r2SCAN+rVV10 gives Ta₉IrSb₂ in P4₂/mmc a net magnetization of 0.00 μ_B/atom.